ordered Ta0.25Nb0.75 (space group P4/nmm) / SevenNet-0 (machine-learned potential) / lowest zone-centre optic mode frequency (negative when imaginary): 29.92 cm-1
ScZrN2 (space group P4/mmm), uniaxial strain ε = -1.5% along [110] / PET-OMAD-S (machine-learned potential) / lowest zone-centre optic mode frequency (negative when imaginary): 241.7 cm-1
Ag2Cu2TiTe4 (space group I-42m) / PBE0 / lowest zone-centre optic mode frequency (negative when imaginary): 43.66 cm-1
ordered CuHgScTe0.5S2.5 (space group P1) / r²SCAN / lowest zone-centre optic mode frequency (negative when imaginary): 27.73 cm-1